- SrTe3O8 in P42/m: r2SCAN+rVV10 rigidity modulus 35 GPa, Young's modulus E 95 GPa
- Ti3Cr2GeO11 in P-1: r2SCAN+U rigidity modulus 109 GPa, Young's modulus E 279 GPa
- TlZr3 in Pm-3m: r2SCAN+rVV10 rigidity modulus 53.5 GPa, Young's modulus E 137 GPa
- Sc2AsTe in P63/mmc: r2SCAN+rVV10 rigidity modulus 55 GPa, Young's modulus E 136 GPa
- HgMgSi2As4 in I-4: r2SCAN+rVV10 rigidity modulus 33 GPa, Young's modulus E 86 GPa
- Cd4Ge3SiAs8 in P-4: r2SCAN+rVV10 rigidity modulus 32 GPa, Young's modulus E 82 GPa
- InZn2AgS4 in I-42m: r²SCAN rigidity modulus 23 GPa, Young's modulus E 63 GPa
- Ga3CuAs2Se2 in P-4m2: r²SCAN rigidity modulus 39 GPa, Young's modulus E 98 GPa
- CdTlAsSe3 in Pmn21: r2SCAN+rVV10 rigidity modulus 9 GPa, Young's modulus E 23 GPa
- CrNi6O8 in Fm-3m: r2SCAN+U rigidity modulus 90 GPa, Young's modulus E 232 GPa
- Cs2Au in Pbcn: r²SCAN rigidity modulus 2 GPa, Young's modulus E 6 GPa
- SnMo5O8 in P21/c: r²SCAN rigidity modulus 92 GPa, Young's modulus E 234 GPa
- CuLaO3 in Pnma: r2SCAN+U rigidity modulus 45 GPa
- GaNiTa in P63/mmc: r²SCAN rigidity modulus 78 GPa, Young's modulus E 207 GPa
- Ge2IrO6 in P42/mnm: r²SCAN rigidity modulus 118 GPa, Young's modulus E 307 GPa
- NaNbS2 in P63/mmc: r2SCAN+rVV10 rigidity modulus 57 GPa, Young's modulus E 140 GPa
- SrBiFeTiO6 in R3: r2SCAN+U rigidity modulus 63 GPa, Young's modulus E 163 GPa
- BeCN2 in I-42d: r2SCAN+rVV10 rigidity modulus 56 GPa, Young's modulus E 145 GPa
- V2MnSr3O8 in P21: r2SCAN+U rigidity modulus 73 GPa, Young's modulus E 187 GPa
- HfPt2Zn2O8 in Pnnm: r²SCAN rigidity modulus 60 GPa, Young's modulus E 163 GPa
- Al2Fe2SiTe2 in P-3m1: r²SCAN rigidity modulus 19 GPa, Young's modulus E 49 GPa
- KLiMgSiS4 in I-4: r2SCAN+rVV10 rigidity modulus 21 GPa, Young's modulus E 54 GPa
- CrB-type CaSi: PBEsol rigidity modulus 41 GPa, Young's modulus E 98 GPa
- MgScB4 in Pmmm: r²SCAN rigidity modulus 168 GPa, Young's modulus E 382 GPa